At the DFT (PBEsol) level, PtAu4Li4 in I4/mmm shows an average DOS within approximately ±0.2 eV of the Fermi level of 0.249 states/eV per atom.
According to DFT (PBEsol), Ni4InSn2Sb in Pmm2 (remark: without LO-TO splitting) has a maximum zone-center phonon frequency (no LO-TO splitting) of 234 cm-1.